formula & space group & method & result \\
\hline
Rb3PuO4 & P2/c & r2SCAN shifted to the HSE06 gap & refractive index at 589 nm (at 16° from a) 1.80; refractive index at 589 nm (at 25° from b) 1.91; refractive index at 589 nm (at 38° from c) 1.96 \\
PtBr & R-3m & r2SCAN+rVV10 shifted to the HSE06 gap & refractive index at 589 nm (across c) 4.52; refractive index at 589 nm (along c) 4.23 \\
LiAuF4 & C2/c & r2SCAN shifted to the HSE06 gap & refractive index at 589 nm (along b) 1.58; refractive index at 589 nm (nearly perpendicular to the ab plane) 1.67; refractive index at 589 nm (at 10° from a) 1.75 \\
C10H16O4 & P-1 & r2SCAN+rVV10 shifted to the HSE06 gap & refractive index at 589 nm (at 32° from a) 1.62; refractive index at 589 nm (at 21° from b) 1.63; refractive index at 589 nm (at 22° from c) 1.64 \\